DFT results

Calculations on an O atom (in C8H10O2Ru; bonded to C, and to Hf of the surface) of the adsorbed product of the step Ru(dmbd)(CO)3 → Ru(dmbd)(CO)2* + CO (dmbd = 2,3-dimethylbutadiene) on OH-terminated m-HfO2(-111) (terminal OH: 2.3 nm⁻², bridging OH: 2.3 nm⁻²) (at a coverage of 0.76/nm²) with PBEsol ΔSCF on r²SCAN+rVV10 geometries (remark: not checked against measurements; the product may have lower forms) yield a core-level O 1s binding-energy shift (relative to O bonded to C in gaseous Ru(dmbd)(CO)3) of -1.23 eV.

With r2SCAN, we obtain for an O atom (bonded to 2 In and 1 Zn; to 3 In and 1 Zn without the defect; 3.25 Å from the defect) at an O vacancy with one H 2.3 Å away (charge -1; as H on metal; the missing O was bonded to 1 In and 3 Zn; the metals nearest to the vacant site are In at 1.9 Å, Zn at 2.0 Å, Zn at 2.2 Å, Zn at 2.2 Å and In at 3.0 Å) in amorphous InZnO_x (In/Zn = 1/1) (remark: not checked against measurements; a learned potential made the glass; it may ionize in a larger cell; metals trap two of the electrons, and in HSE06 such forms are almost never as stable as charge +1; without the cell's charged background, about 0.2 eV higher per unit of positive charge; with the core hole its sign may differ) an O 1s BE shift (initial state only) vs. mean O BE of the defect-free film of -0.10 eV and an O 1s binding energy shift without final-state effects, relative to the same atom in the absence of the defect of -0.35 eV.

Calculations on the Hf–C complex (HfAl–CN) in AlN (aluminum nitride) (charge +1, spin 1/2, about C3v symmetry, nucleus: Al with 4 N at 1.88 to 1.95 Å, 7.05 Å from the atom with the most spin) with DD-PBE0 on HSE06 geometries yield a ²⁷Al nuclear quadrupole coupling constant (NQCC) of 5.11 MHz and a Voronoi atomic spin population ρ of 0.001 electrons.

Calculations on the step H2* + I* → HI* + H* on the (110) surface of tetragonal MoSi2, Mo/Si-terminated with optB88-vdW//rev-vdW-DF2 (remark: the same calculation in rev-vdW-DF2 missed its lab check) yield an E_TS − E_IS, with the reactants adsorbed separately as the initial state of 1.35 eV.

Calculations on the reaction Ru(EtCp)(dmpd)* → Ru(dmpd)* + (EtCp)* on Ru(10-15) precovered with 5.9 CO per nm² (1.69 nm² cell, dmpd: 2,4-dimethylpentadienyl) with harmonic transition-state theory on r²SCAN+rVV10//rev-vdW-DF2 (remark: the same calculation in rev-vdW-DF2 missed its lab check on clean surfaces' barriers; no saddle was found on the path; may be too fast, as any rise to the separated fragments isn't counted) yield a log10 k_fwd (s⁻¹) at 200 °C of 11.1, a log10 k_fwd (s⁻¹) at 300 °C of 11.8 and a log10 k_fwd (s⁻¹) at 400 °C of 12.2.

With PBEsol, we obtain for boron atoms randomly occupying silicon lattice sites in CoSi (cobalt monosilicide) [P2_13] (3.1 per 100 lattice sites, i.e. 6% of the Si sublattice, ferromagnetic initialization) a mean absolute local magnetic moment of 0.00 μ_B and a max. abs. site magnetic moment of 0.24 μ_B.

Calculations on the initially bare surface of amorphous Al2O3 with sulfur replacing 7.2 oxygen atoms per square nanometer (A = 1.11 nm² per surface cell) with r²SCAN+rVV10 (remark: a rebuilt layer, which a real surface needn't reach; one patch of a glass that a learned potential made) yield a pre-modification mean Bader charge of surface Al that becomes bonded to 1 added S of 2.57 e, a post-modification mean Bader charge of surface Al bound to 1 added S of 2.54 e, an average initial length of the Al–O back bonds left unbroken by the modification, for surface Al atoms that bond to 1 added S of 1.785 Å and a final mean length of surviving Al–O back bonds at surface Al coordinated by 1 added S of 1.783 Å.

With PBEsol, we obtain for the band of the O-H stretch of OH bonded to Hf (the 2nd highest in wavenumber of 3 such; one mode per cell) at the reacting site before the step Hf-O-H* + GaMe3 → Hf-O-GaMe2* + CH4 (earlier: HfCl4 binds at O-H and loses Cl as HCl, then H2O replaces the grafted group's Cl with OH, releasing HCl (three times)) on α-cristobalite SiO2(101) surface with 4.9 single silanol groups per nm² (A_cell = 1.6 nm²) (remark: such values missed their lab check in r2SCAN+rVV10) a vibrational frequency in the harmonic approximation of 3752 cm⁻¹.

Calculations on the reaction Ir(MeCp)(cod)* → Ir(cod)* + (MeCp)* on Ir(111) precovered with 7.4 O per nm² (1.61 nm² cell, cod: 1,5-cyclooctadiene) with optB88-vdW//rev-vdW-DF2 (remark: the same calculation in rev-vdW-DF2 missed its lab check on clean surfaces' barriers; any barrier to entering the layer is left out; DFT didn't follow the whole path) yield an E_TS relative to the gas-phase reactant of -0.18 eV.

With optB88-vdW//rev-vdW-DF2, we obtain for the SiH3Cl* → SiH2Cl* + H* step on Si-terminated CoSi2(111) at a 1,4-diisopropyl-1,4-diazabutadiene (iPr-dad) precoverage of 0.7 nm⁻² (1.49 nm² cell, iPr-dad: 1,4-diisopropyl-1,4-diazabutadiene) (remark: not checked against measurements) a Δ_rE for separately adsorbed species of -0.90 eV.

With transition-state theory on r²SCAN+rVV10, we obtain for the reaction S-S + CH3OH → S-OCH3 + H-S of one molecule with one S-S bond in amorphous GeS2 (at one 2.06 Å bond picked as typical, with the attacked S bonded to 1 S and 1 Ge, and the leaving S to 2 S at an angle of 107° to the bond) (remark: not checked against measurements; a learned potential made the glass; no tunnelling or back reaction) a log10 of the frequency factor in s⁻¹ at 25 °C, zero-point term included of 14.0, a log10 of the reaction rate constant k in s⁻¹ at 400 °C, starting from the molecular precursor state beside the bond of -13.4, a log10 of the rate in s⁻¹, normalized per bond, at the equilibrium gas loading for 1 bar and 400 °C of -17.5, a log10 of the frequency factor in s⁻¹ at 400 °C, zero-point term included of 12.6, a log10 of the reaction rate constant k in s⁻¹ at 900 °C, starting from the molecular precursor state beside the bond of -2.7 and a log10 of the rate in s⁻¹, normalized per bond, at the equilibrium gas loading for 1 bar and 900 °C of -8.1.

With r²SCAN+rVV10, we obtain for the ligand transfer F* + SiFCl3 → Cl* + SiF2Cl2, which hands Cl to a top Zr atom (originally bonded to 6 F) on (100) face of β-ZrF4 (A = 1.54 nm² per surface cell) (remark: not checked against measurements) an E_ads before reaction (negative = bound) of -0.74 eV, a reaction energy from the separated reactants to the adsorbed products, before desorption of -0.67 eV and a reaction energy from the separated reactants to the separated products, in the surface's lowest form found of -0.30 eV.

With r²SCAN+rVV10//rev-vdW-DF2, we obtain for CH3CH2CH2C* → CH3CH2CHC* + H* on the Al-terminated Ni2Al3(10-11) surface (remark: not checked against measurements) a Δ_rE for separately adsorbed species of 0.31 eV.

Calculations on an ordered alloy formed by replacing 1 out of every 16 Ge atoms with B in Ge (germanium) [Fd-3m] (charge-neutral Ge15B cell with F-43m symmetry, sheared on the (111) plane in the [11-2] direction, remaining stresses relaxed to zero) with r2SCAN yield a length of the most stretched Ge–Ge bond at 0% shear strain of 2.478 Å, a length of the most stretched Ge–Ge bond at 1.4% shear strain of 2.482 Å, a length of the most stretched Ge–Ge bond at 3.5% shear strain of 2.489 Å, a length of the most stretched Ge–Ge bond at 7% shear strain of 2.503 Å, a length of the most stretched Ge–Ge bond at 10.5% shear strain of 2.519 Å and a length of the most stretched Ge–Ge bond at 14% shear strain of 2.538 Å.

With HSE06 on r²SCAN geometries, we obtain for an O atom (bonded to 2 Ga and 1 Zn; 3.97 Å from the defect) at interstitial H (charge -1; as H on metal; nearest metals Zn at 1.6 Å, Ga at 1.7 Å, Ga at 3.5 Å, In at 3.5 Å and In at 3.6 Å) in amorphous In-Ga-Zn oxide (In:Ga:Zn = 1:1:2) (remark: such values missed their lab check; a learned potential made the glass; usually not the lowest form at this charge) an oxygen-17 quadrupolar coupling C_Q of 5.03 MHz.

Calculations on (Ca, Hf) co-substituted perovskite SrTiO3 (6 Ca on Sr sites and 6 Hf on Ti sites per 8 formula units) (one SQS realization, zero-stress geometry, s.g. P1, a ≤ b ≤ c in pseudocubic notation) with LDA (remark: the same calculation in r2SCAN+rVV10 missed its lab check; the perovskite cell's tilts and polarity may come from its cation order; the cell is polar, so this may be a frozen ferroelectric's response; omits the quantum motion that keeps real SrTiO3 non-polar) yield a soft-mode frequency along the a axis of 67 cm⁻¹, a soft-mode frequency ω_s in the b direction of 191 cm⁻¹, a frequency of the soft mode polarized along c of 189 cm⁻¹, a Δε_soft/ε_ion along a of 0.18, a soft-mode fraction of the ionic dielectric constant along b of 0.13 and a relative contribution of the soft mode to the lattice dielectric constant along c of 0.07.